CSi7 (space group Cm, #8), (001) biaxial strain, ε = -1.5%; GFN1-xTB (tight binding); V/N: 18.5 Å³/atom